{"compound": "dimerized Si(100)-(2×1) with one terminal Si-H bond per dimer atom", "system": "etch step (*Si)2(*SiH)SiH + NF2(g) → (*Si)2(*SiH)Si• + NHF2(g) (NF2• taking H), computational cell spanning 1.18 nm² in the surface plane", "method": "r²SCAN+rVV10", "remark": "its k-points omit Γ, so the gap may be too wide", "lowest unoccupied eigenvalue of the reacted slab, referenced to the vacuum level, with no gas-phase products present [eV]": -3.97}
{"compound": "low quartz (silica)", "system": "substitutional phosphorus impurity at the silicon site paired with a substitutional germanium impurity at the silicon site, charge +1, C1 symmetry, atom: the defect's P, with 4 O as neighbours", "method": "HSE06 at r²SCAN's lattice", "Einstein frequency along the stiffest axis (all other atoms fixed) [cm⁻¹]": 788}
{"compound": "clean ruthenium (0001) surface", "system": "reaction Ru(tmm)(CO)3 → Ru(tmm)(CO)2* + CO* (Ru(tmm)(CO)3 = tricarbonyl(trimethylenemethane)ruthenium) at a full inhibitor layer of pivalic acid (bound by tBuCOOH → C5H9O2* + ½ H2; 3.8 per nm²), less one molecule per cell,, 1.57 nm² surface unit cell, gas-phase pressure of 10 Pa", "method": "transition-state theory on rev-vdW-DF2//r²SCAN+rVV10", "remark": "not checked against measurements; from a constrained structure, not a true saddle; the inhibitors move aside, over an unknown barrier; the rate leaves out the wait in a deeper state, so may be far too fast; the top may be a constrained point on the way into the layer; with estimated vibrations", "log10 of the net rate per site in s⁻¹ at 150 °C, ignoring competing reactions": -6.6, "log10 of the net rate per site in s⁻¹ at 250 °C, ignoring competing reactions": -5.7, "log10 of the net rate per site in s⁻¹ at 350 °C, ignoring competing reactions": -5.0}
{"compound": "an isolated pair of neutral Si and As atoms", "system": "lowest electronic state found, relative to the separate atoms", "method": "scalar-relativistic r²SCAN", "remark": "not checked against measurements", "interaction potential at an internuclear distance of 1.1 Å [eV]": 48.97, "interaction potential at an internuclear distance of 1.2 Å [eV]": 31.87, "interaction potential at an internuclear distance of 1.3 Å [eV]": 19.92, "interaction potential at an internuclear distance of 1.4 Å [eV]": 11.55, "interaction potential at an internuclear distance of 1.5 Å [eV]": 5.783, "interaction potential at an internuclear distance of 1.6 Å [eV]": 1.919}
{"compound": "unsupported (001) nanosheet comprising 2 cationic layers of orthorhombic Pca21-HfO2", "system": "polar c axis, 1 F⁻ adsorbed on the positive surface and 1 O replaced by F on the negative surface per 26 Å² cell, faces labeled by the as-cut polarization", "method": "one-shot HSE06 on r²SCAN+rVV10 orbitals and geometries", "remark": "not checked against measurements; the film left that phase as it relaxed, and what it became depends on the search; the k-mesh can miss a band edge", "ionisation energy of the positively polarised face [eV]": 9.70, "VBM depth below the vacuum level of the negative polar face [eV]": 8.71, "P+ surface electron affinity [eV]": 4.01, "P− surface electron affinity [eV]": 3.02, "calculated bandgap (counting any surface states) [eV]": 5.7}
{"compound": "bare a-InGaZnO4 surface", "system": "F atom (in CF; bonded to C) of reacted CF2 (split into CF (on Ga and O) and F (on Ga and Zn)), adsorption density 0.86 nm⁻²", "method": "r²SCAN on r²SCAN+rVV10 geometries", "remark": "one small patch, and a learned potential made the glass; other products may be lower", "Bader effective charge of fluorine in the ground state [e]": -0.65}
{"compound": "Cu2O(100) with 5.6 bridging OH/nm² (model of native copper oxide)", "system": "reaction O-H* + HfCl4 → O-HfCl3* + HCl at a full inhibitor layer of butylphosphonic acid (bound by BuPO3H2 + OH* → PC4H10O3* + H2O; 5.6 per nm²), less one molecule per cell,, cell footprint 1.43 nm²", "method": "rev-vdW-DF2//r²SCAN+rVV10", "remark": "not checked against measurements; from a constrained structure, not a true saddle; the reference layer relaxed to a lower form; the true top may be higher", "energy of the transition state with respect to the separated reactants [eV]": 1.14, "activation barrier relative to the adsorbed state [eV]": 1.58, "change in transition-state energy on inhibition, inhibited minus uninhibited, most favourable site on each surface [eV]": 1.66}
{"compound": "the reaction CH3C(O)NCH* → CH3C(O)NC* + H* on Rh(111)", "method": "optB88-vdW//rev-vdW-DF2", "remark": "not checked against measurements", "Δ_rE for separately adsorbed species [eV]": -0.32}
{"compound": "amorphous Si2N2O", "system": "one H2O molecule, at one cell's lowest site, centred 3.14 Å from the nearest atom of the undisturbed glass, closest contact H to N 2.48 Å, at rest", "method": "r²SCAN+rVV10", "remark": "a learned potential made the glass; for the intact gas, which may also react with the glass", "Bader charge q_mol of the molecule [e]": 0.00, "length of the molecule's longest bond [angstrom]": 0.972, "Δr_max of the host atoms [angstrom]": 0.03, "glass-network distortion energy ΔE_dist [eV]": 0.03}
{"compound": "the reaction H2* + O* → OH* + H* on Mo(110) precovered with 8.0 O per nm²", "system": "1.12 nm² cell", "method": "harmonic transition-state theory on RPBE//rev-vdW-DF2", "remark": "the layer rearranges into a higher form than its reference, and a lower one may exist", "log10 of the forward reaction rate per site in s⁻¹ at unit coverages and 200 °C": 0.4, "log10 of the forward reaction rate per site in s⁻¹ at unit coverages and 300 °C": 2.1, "log10 of the forward reaction rate per site in s⁻¹ at unit coverages and 400 °C": 3.3, "lg(k_rev/s⁻¹) at 300 °C, site-normalised, unit coverages": 5.0}
{"compound": "monoclinic zirconia", "system": "substitutional calcium impurity at the zirconium site, lowest-energy configuration for each charge state", "method": "HSE", "remark": "a doubtful state; not checked against measurements", "transition level (0/−2) above E_v [eV]": 1.28, "pressure coefficient of ε(0/-2) − E_V [meV/GPa]": 9, "∂(E_CBM − ε(0/-2))/∂P [meV/GPa]": -13}
{"compound": "F adatom overlayer on Ir(111)", "system": "1.03 nm² of surface per periodic cell", "method": "rev-vdW-DF2", "average formation energy per adsorbate at a coverage of 13.6 nm⁻², relative to gas-phase F2 [eV]": -2.41, "average formation energy per adsorbate at a coverage of 15.5 nm⁻², relative to gas-phase F2 [eV]": -2.41, "average formation energy per adsorbate at a coverage of 17.4 nm⁻², relative to gas-phase F2 [eV]": -2.04}